According to B2GP-PLYP-D3(BJ)//ωB97X-D3(BJ), the gas-phase dissociation ScCl3(C2H4) → ScCl3 + C2H4 (remark: not checked against measurements) has a bond dissociation energy at 0 K of 0.88 eV.